First-principles data

We ran HSE06+D3 on La2Co2S5 (space group Pnma) and found that its site magnetic moment (max.) is 2.51 μ_B, its μ_0M_s is 0.00 T and its energy of the lowest non-ferromagnetic order relative to the ferromagnetic state is -32 meV per magnetic atom. Experiment gives FeMoO4 (β (MnMoO4 type, monoclinic), C2/m) a density of 4.368 g/cm³ (X-ray density). When FeMoO4 (space group P2_12_12) is calculated with r2SCAN+U, the volumetric mass density is 5.53 g/cm³, the ΔE vs. competing phases is 35 meV per atom and the total density of states (TDOS) at EF is 0.02 per eV per atom.